* Pd4Te (P-421c), (110) surface, 3.8 Å film: DFT (r2SCAN) density of states N(E) averaged over approximately EF ± 0.2 eV 0.957 states/eV per atom
* Zn5SSe2Te2 (Cm), neutral Te interstitial, 30-atom cell, from the pure elements: MS1 (remark: doubtful: it includes the strain energy of another functional's geometry) defect formation enthalpy ΔHf 2.7 eV
* Ta3W3S6SbTe5 (Cm), middle pair: rVV10 density of states N(E) averaged over approximately EF ± 0.4 eV 0.375 states/eV per atom
* CdIn2O4 (cadmium indium oxide) (I41/amd), substitutional ruthenium on the indium site, sublattice concentration 1/8: hybrid DFT (HSE06) (remark: doubtful: the cell isn't fully relaxed) computed largest gap near EF 0.895 eV, computed HOMO-LUMO gap 0.895 eV, net spin magnetisation per cell 1 μ_B, highest spin magnetic moment among all atomic sites 0.775 μ_B
* Cs2 Hg1 K2 Sb2 (R-3m), substitutional silver on the mercury site, sublattice concentration 1/4: DFT-PBEsol net spin magnetisation per cell 0.981 μ_B, highest spin magnetic moment among all atomic sites 0.116 μ_B
* Al1 Ru1 Zr1 (Cmcm), (100) surface, d_slab = 6.1 Å: DFT (r2SCAN) surface formation energy 2.1 J m-2
* S7 Sn4 Te1, nanosheet: hybrid DFT (HSE06) (remark: doubtful) electron affinity χ 5.2 eV
* Ag1 Al1 Cu2 (P4mm), neutral copper vacancy defect (9-fold site), relative to the pure elements, supercell of 32 atoms: PET-OMat-S (machine-learned potential) defect formation enthalpy ΔHf 0.6 eV
* Mg4YCu2 (R-3m): r2SCAN+SOC density of states N(E) averaged over approximately EF ± 0.4 eV 0.352 states/eV per atom
* seligmannite (CuPbAsS3): DFT (r2SCAN) computed largest gap near EF 1.046 eV, computed HOMO-LUMO gap 1.046 eV; vs observed: band gap = 1.31 eV (orthorhombic)
* AsSe2 (C2), sheet, 2 layers: HSE06+D3 average nearest-neighbor distance 2.363 Å, thickness between the outermost atoms 8.301 Å, avg. interlayer spacing 5.322 Å
* Al8 P5 Sb3 (Amm2), neutral interstitial phosphorus, relative to the pure elements, supercell of 32 atoms: DFT (LDA) (remark: doubtful: it includes the strain energy of another functional's geometry) defect formation enthalpy ΔHf 2.1 eV
* fcc gold, calcium on a lattice site, 6.25% Ca-doped: DFT-PBEsol density of states N(E) averaged over approximately EF ± 0.4 eV 0.301 states/eV per atom
* Hg2 Te5 Zn3 (R3m), (11-20) surface, d_slab = 8.8 Å: DFT (LDA) electron affinity χ 4.0 eV
* Mn1 Rh1 Se4 (P2/m), nanosheet, 2 monolayers: DFT (LDA) net spin moment 0.5 Bohr magnetons per atom
* Pb2 Se1 Te1 (P4/nmm), neutral lead-on-selenium antisite, supercell size: 32 atoms: DFT (r2SCAN) average outward displacement of the defect's nearest neighbors 0.083 Å, maximum host-atom displacement 0.209 Å
* Al5 Ni4 Rh1 (P4/mmm), (110) surface, d_slab = 8.2 Å: HSE03 density of states N(E) averaged over approximately EF ± 0.2 eV 0.386 states/eV per atom
* Al2 N1 P1 (Pmn21), neutral interstitial nitrogen, relative to the pure elements, supercell of 32 atoms: DFT (r2SCAN) defect formation enthalpy ΔHf 0.7 eV
* Al2 Co1 Nb4 Ni5 (Amm2): DFT-PBEsol (remark: doubtful: the cell and its end members may not have kept one structure) energy relative to the composition-weighted average of Nb2Co3Al and Nb2Ni3Al in their P63/mmc forms -4.361 meV atom⁻¹
* KLaS2 (R-3m): PBEsol+D3(BJ) (remark: doubtful: it includes the strain energy of another functional's geometry) ΔEf -2.0 eV per atom
* Au2 Nb1 (P6/mmm), substitutional antimony on the niobium site, 11.1% Sb-doped: hybrid DFT (HSE06) density of states N(E) averaged over approximately EF ± 0.4 eV 0.380 states/eV per atom
* Co4 Ni1 Si9 W1 (R3m), neutral cobalt vacancy defect (site 1 of 4), relative to the pure elements, supercell of 45 atoms: OFR2 (remark: doubtful: it includes the strain energy of another functional's geometry) defect formation enthalpy ΔHf 2.6 eV
* Al1 Ni1 Rh2 (Fm-3m), (110) surface, d_slab = 6.2 Å: DFT (r2SCAN) average nearest-neighbor distance 2.523 Å, distance between the top and bottom atomic planes of the slab 4.219 Å, minimum nearest-neighbour distance 2.487 Å
* Ca1 Se4 Y2 (P2/m), substitutional phosphorus on the selenium site (5-fold site), sublattice concentration 1/16: hybrid DFT (HSE06) computed largest gap near EF 1.171 eV, computed HOMO-LUMO gap 0.706 eV, net spin magnetisation per cell 1 μ_B, highest spin magnetic moment among all atomic sites 0.554 μ_B
* As1 Cu1 Na1 Rb1 (Ama2): DFT (LDA) CBM effective mass 0.24 m₀
* NaGaTe2 (I-42d), Ge substituting for Ga, 1 in 8: DFT (r2SCAN) a 7.168 Å, lattice parameter c 10.64 Å, doped-site bond distance d_avg, averaged over the 4 nearest neighbours 2.738 Å, per-atom volume change ΔV/V0 1.043 %
* Nb2V3Al (P63/mmc): DFT (r2SCAN) density of states N(E) averaged over approximately EF ± 0.4 eV 1.034 states/eV per atom
* Au3 Pt1, (110) thin film, t_film ≈ 8 Å, surface ∥ parent {100}_cubic: hybrid DFT (HSE06) computed band gap 0.0 eV
* Co5 Cu2 Ru1 (P-6m2): PET-OMat-S (machine-learned potential) bulk modulus B 187 GPa
* Os2 Pu1 Si2 (I4/mmm), (100) surface, d_slab = 4.1 Å: DFT (r2SCAN) (remark: doubtful) surface formation energy 2.3 J m-2
* In6GaPAs6 (Imm2): r2SCAN+D3(BJ) computed largest gap near EF 0.309 eV, computed HOMO-LUMO gap 0.309 eV
* Cd1 O4 Sn3 (P21/m), substitutional fluorine on the oxygen site (site 1 of 4), sublattice concentration 1/16: SevenNet-0+D3(BJ) (machine-learned potential) (remark: doubtful: it relaxed to a cell whose proportions differ from the given one's by over 8%) substitutional energy -1.4 eV